IrNiCsF6 (space group Imma)
functional: r2SCAN+U
energy above the hull (EAH): 27 meV atom⁻¹
density: 5.87 g cm⁻³
ΔH_f (incl. SOC): -2.221 eV/atom